Task: estimate the r²SCAN result for BRuTa (space group Pmma, no. 51).
Answer: formation energy from the elements -0.7 eV atom⁻¹

Q: What does GGA-PBEsol give for BiNd2O2 (space group I4/mmm, no. 139)?
A: The formation energy from the elements is -2.6 eV atom⁻¹.

Task: estimate the r²SCAN+rVV10 result for LiNbO3-type ZnTiO3 (space group R3c).
Answer: formation energy from the elements -2.7 eV atom⁻¹
In the lab, ZnTiO3 (R-3) shows a formation enthalpy of -309.1 kcal/mol (298 K).

Task: estimate the r²SCAN+D4 result for CdS2O3·2H2O (space group P21/c).
Answer: formation energy from the elements -1.1 eV atom⁻¹

Task: estimate the r²SCAN result for Co3GeNb2 (space group P6_3/mmc, no. 194).
Answer: formation energy from the elements -0.2 eV atom⁻¹

Q: What does r²SCAN+rVV10 give for Ca4ZrN4 (space group P-1)?
A: The formation energy from the elements is -1.4 eV atom⁻¹.

Task: estimate the r²SCAN result for CoNi2 (space group Immm).
Answer: formation energy from the elements 0.0 eV atom⁻¹

Q: What does r²SCAN+rVV10 give for Ba3O2 (space group I4_1md, no. 109)?
A: The formation energy from the elements is -2.2 eV atom⁻¹.

Q: What does r²SCAN give for CeO16Zr7 (space group P-4m2, no. 115)?
A: The formation energy from the elements is -3.7 eV atom⁻¹.

Task: estimate the r²SCAN+rVV10 result for Nb3SiTe6 (space group Pnma, no. 62).
Answer: formation energy from the elements -0.6 eV atom⁻¹

Task: estimate the HSE06 result for Na3LaO3 (space group R-3).
Answer: formation energy from the elements -2.0 eV atom⁻¹

Q: What does r²SCAN give for brannerite-type copper metavanadate (space group C2/m, no. 12)?
A: The formation energy from the elements is -2.1 eV atom⁻¹.

Q: What does r²SCAN give for Sr2EuSbO6 (space group P21/c)?
A: The formation energy from the elements is -2.7 eV atom⁻¹.

Task: estimate the r²SCAN+rVV10 result for CaGaN (space group P4/nmm, no. 129).
Answer: formation energy from the elements -0.9 eV atom⁻¹

Q: What does HSE06 give for ordered Mg0.75Zn0.25Te (space group I-42m, no. 121)?
A: The formation energy from the elements is -0.9 eV atom⁻¹.

Task: estimate the r²SCAN result for potassium strontium carbonate fluoride (KSr(CO3)F) (space group P-6m2, no. 187).
Answer: formation energy from the elements -2.6 eV atom⁻¹

Q: What does r²SCAN give for BaGdKO6W (space group F-43m, no. 216)?
A: The formation energy from the elements is -2.9 eV atom⁻¹.

Task: estimate the r²SCAN+rVV10 result for As2CaMgSr (space group Cmc2_1, no. 36).
Answer: formation energy from the elements -1.3 eV atom⁻¹

Task: estimate the r²SCAN+rVV10 result for Cl3CuLa3 (space group Pm-3m, no. 221).
Answer: formation energy from the elements -1.7 eV atom⁻¹

Task: estimate the r²SCAN result for BeCdS2 (space group I-42d, no. 122).
Answer: formation energy from the elements -1.0 eV atom⁻¹

Task: estimate the r²SCAN result for double perovskite barium ytterbium niobate.
Answer: formation energy from the elements -3.3 eV atom⁻¹

Task: estimate the HSE06 result for AlAsSeZn (space group R3m, no. 160).
Answer: formation energy from the elements -0.7 eV atom⁻¹

Task: estimate the r²SCAN result for Lu3MgC (space group Pm-3m).
Answer: formation energy from the elements -0.3 eV atom⁻¹

Task: estimate the HSE06 result for huntite-type yttrium gallium borate.
Answer: formation energy from the elements -2.5 eV atom⁻¹